Calculated properties

With rev-vdW-DF2, we obtain for a bromine dopant on a tellurium site (site 1 of 4) in WMo3S4Te4 (P3m1) (sublattice concentration 1/12) (remark: doubtful) a unit-cell edge length c of 26.45 Å. With GGA-PBE, we obtain for a barium dopant on a potassium site in K2CaC2O6 (R-3m) (sublattice concentration 1/8) (remark: doubtful) a unit-cell edge length c of 18.70 Å. With GGA-PBEsol, we obtain for Au substituting for Cd (site 4 of 4) in Cd4S3Se (P3m1) (25% Au) (remark: doubtful) a unit-cell edge length c of 13.50 Å, a mean dopant–neighbour distance over the 4 closest atoms of 2.465 Å and a volume change per atom of -2.998 %. With r2SCAN+D3(BJ), we obtain for a lead dopant on a tin site in t-barium tetrafluorostannate (sublattice concentration 1/4) (remark: doubtful) a unit-cell edge length c of 10.70 Å. Calculations on a gallium dopant on a silicon site (site 1 of 4) in Ti3IrSi4 (Pm) (doped with 25% gallium) with r²SCAN (remark: doubtful) yield a unit-cell edge length c of 6.204 Å. With GGA-PBE, we obtain for a chlorine dopant on an oxygen site (2-fold site) in Al2H3P3O9 (P63/m) (sublattice concentration 1/18) a unit-cell edge length c of 7.295 Å, a mean separation between the doped site and its nearest neighbour (NN) of 2.333 Å and a volume change per atom of 5.816 %. With GGA-PBEsol, we obtain for a gallium dopant on a cadmium site (site 2 of 2) in CdZn2S3 (P3m1) (sublattice concentration 1/6) (remark: doubtful) a unit-cell edge length c of 19.33 Å and a mean dopant–neighbour distance over the 4 closest atoms of 2.389 Å. With GGA-PBEsol, we obtain for a lead dopant on an indium site (next to 1 As and 3 P) in CuPt-ordered In2PAs (sublattice concentration 1/14) (remark: doubtful) a unit-cell edge length c of 20.86 Å. Calculations on SnSSe (P1) with GGA-PBEsol (remark: doubtful) yield a unit-cell edge length c of 8.198 Å. With r²SCAN, we obtain for a phosphorus dopant on an oxygen site in anatase-type tin dioxide (sublattice concentration 1/20) a unit-cell edge length c of 10.21 Å, a mean dopant–neighbour distance over the 3 closest atoms of 2.433 Å and a volume change per atom of 3.976 %. Calculations on O substituting for F (site 5 of 5) in K4CuAlF8 (C2/m) (12.5% O) with GGA-PBEsol (remark: doubtful) yield a unit-cell edge length c of 8.380 Å. With GGA-PBEsol, we obtain for Si substituting for Al in CuAlCl4 (P-42c) (1 in 4) a unit-cell edge length c of 10.07 Å, a mean dopant–neighbour distance over the 4 closest atoms of 2.210 Å and a volume change per atom of 2.911 %. With GGA-PBEsol, we obtain for Sc substituting for Zr in ZrMo2 (I41/amd) (under -0.8% of biaxial strain in the (001) plane, 12.5% Sc) (remark: doubtful: differences from other cells or methods may come from unequal k-meshes, smearings or other settings) a unit-cell edge length c of 7.597 Å, a mean dopant–neighbour distance over the 16 closest atoms of 3.146 Å and a volume change per atom of -0.259 %. With PBE+D3(BJ), we obtain for an antimony dopant on a tin site (site 1 of 2) in Sn3ZnO4 (I4mm) (doped with 8.33% antimony) (remark: doubtful) a unit-cell edge length c of 9.184 Å and a volume change per atom of -1.665 %. With GGA-PBEsol, we obtain for a germanium dopant on a nitrogen site (site 1 of 2) in β-silicon nitride (P63/m) (sublattice concentration 1/16) a unit-cell edge length c of 2.945 Å, a mean dopant–neighbour distance over the 3 closest atoms of 2.326 Å and a volume change per atom of 2.895 %. Calculations on Mn3CuAu2Sn2 (Amm2) with GGA-PBE (remark: doubtful) yield a unit-cell edge length c of 10.37 Å. Calculations on a substitutional antimony impurity in sulfur (P3221) (sublattice concentration 1/27) with GGA-PBE yield a unit-cell edge length c of 4.432 Å and a mean dopant–neighbour distance over the 2 closest atoms of 2.461 Å. With GGA-PBE, we obtain for Ba2CaZr3O9 (Amm2) (remark: doubtful) a unit-cell edge length c of 17.97 Å. With r²SCAN, we obtain for a niobium dopant on a tantalum site in TiTaSi2 (P-6m2) (sublattice concentration 1/9) a unit-cell edge length c of 8.268 Å, a mean dopant–neighbour distance over the 12 closest atoms of 2.814 Å and a volume change per atom of 0.093 %. With GGA-PBE, we obtain for a lanthanum dopant on a barium site in BaZn2 (Imma) (sublattice concentration 1/8) (remark: doubtful) a unit-cell edge length c of 7.736 Å. Calculations on Si substituting for As in SrCu4As2 (R-3m) (12.5% Si) with r²SCAN (remark: doubtful: two programs disagree under PBEsol) yield a unit-cell edge length c of 23.70 Å. With r2SCAN+D3(BJ), we obtain for Sn substituting for In in InGa3Se4 (P3m1) (1 in 4) (remark: doubtful) a unit-cell edge length c of 16.28 Å and a volume change per atom of 0.731 %. Calculations on a bismuth dopant on a tellurium site (next to 3 W) in WMoTe4 (P-6m2) (sublattice concentration 1/16) with rev-vdW-DF2 (remark: doubtful) yield a unit-cell edge length c of 14.16 Å. Calculations on a cobalt dopant on a silicon site (next to 2 C) in CSi3 (P-4m2) (sublattice concentration 1/24) with GGA-PBEsol yield a unit-cell edge length c of 5.215 Å, a mean dopant–neighbour distance over the 2 closest atoms of 1.995 Å and a volume change per atom of -3.724 %.